First-principles data

compound & space group & system & method & remark & equilibrium activation energy Q for diffusion via Sc vacancies in the Sc-rich limit, measured from its lowest-energy site [eV] & equilibrium activation energy Q for diffusion via Al vacancies in the Sc-rich limit, measured from its lowest-energy site [eV] & equilibrium activation energy Q for diffusion via Sc vacancies in the Al-rich limit, measured from its lowest-energy site [eV] & equilibrium activation energy Q for diffusion via Al vacancies in the Al-rich limit, measured from its lowest-energy site [eV] \\
\hline
AlSc & Pm$\bar{3}$m & solute Mo atoms, rich limits set by the pure elements or spontaneous vacancies, ignoring other compounds & optB86b-vdW on r2SCAN geometries & the same calculation in r2SCAN missed its lab check; this route is in doubt & 5.03 & 3.40 & 2.17 & 4.35 \\